Computed values

## BaAsSe2F [P-1]
r2SCAN+rVV10 results
energy above the convex hull: 0.0 meV/atom
cohesive energy Ec: 4.17 eV per atom
crystallographic density Dx: 4.98 g/cm^3

## Au3RbSe2 [P-3m1]
r2SCAN+rVV10 results
dNN(Au–Se): 2.46 Å
dNN(Rb–Se): 3.62 Å